Calculated properties

In2Ga2SSe3 in Pm, No. 6, two-dimensional (2D) nanosheet, layer count 1
functional: r2SCAN+D3(BJ)
cleavage energy: 0.3 J/m²

Mg2Mo4Ni5Rh in I4/mmm, No. 139
functional: MACE-MPA-0 (machine-learned potential)
volume: 14 Å³ per atom

copper bismuth oxide in I4/mmm, No. 139, Cu-site Au, 1 of 5 replaced
functional: r2SCAN+D3(BJ)-ATM
density of states within about 0.4 eV of the Fermi level: 0.145 states/eV per atom

BaCoSe2O8 in R-3, No. 148, O-site N (4-fold site), 1 of 24 replaced
functional: r2SCANh
calculated widest gap near the Fermi level: 2.398 eV
calculated gap between filled and empty levels: 0.224 eV
net spin moment of the cell: 10 μB
largest spin moment on one atom: 2.865 μB

Y3PSe2(10-10) in P-3m1, No. 164, thickness t = 13.8 Å
functional: r2SCAN
surface energy: 1.2 J/m²

Fe8Sn in I4/mmm, (101) surface, 12.9 Å film
functional: HSE06
calculated band gap: 0.0 eV

L12 TiIr3, Ti-site Pt, 1 of 8 replaced
functional: r2SCAN+rVV10
density of states within about 0.4 eV of the Fermi level: 0.699 states/eV per atom

Hf3Ir2RhAl3 in P-62m, (10-10) surface, 18.6 Å film
functional: r2SCAN+rVV10
calculated band gap: 0.0 eV

Sc3Ni8In in P3m1, Lu substituting for Sc (next to 1 In, 12 Ni and 3 Sc), 16.7% Lu
functional: HSE06
density of states within about 0.4 eV of the Fermi level: 0.474 states/eV per atom

MgTl2SiSe4 in I-42m, No. 121, Se-site Bi, 1 of 16 replaced
functional: r2SCAN
substitution energy: 2.6 eV

Y6Al2C(111) in Fm-3m, No. 225, thickness t = 11.1 Å
functional: r2SCAN+SOC
density of states within about 0.2 eV of the Fermi level: 0.610 states/eV per atom

Ge3AsP2 in C2/m, No. 12, Ge-site Sb (next to 1 Ge and 3 P), 1 of 18 replaced
functional: r2SCAN+D3(BJ)
calculated widest gap near the Fermi level: 0.385 eV
calculated gap between filled and empty levels: 0.000 eV

Mg4CuO5 in I4/mmm, No. 139
functional: SCAN+rVV10
density of states within about 0.4 eV of the Fermi level: 0.101 states/eV per atom
spin polarisation near the Fermi level: -91.74 %
largest spin moment on one atom: 0.638 μB

Sc6Al2O(111) in Fm-3m, No. 225, thickness t = 15.2 Å
functional: HSE06
density of states within about 0.2 eV of the Fermi level: 0.793 states/eV per atom

In5NAs3Sb in R3m, No. 160, Sb-site Te, 1 of 4 replaced
functional: HSE06
substitution energy: -0.6 eV

Sn4MgZnO6 in Pm, No. 6
functional: HSE06
formation energy: -1.4 eV per atom